At the r2SCAN level, Hf4AgIn3 (I4/mmm) shows an atomic volume of 20.7 Å³ per atom.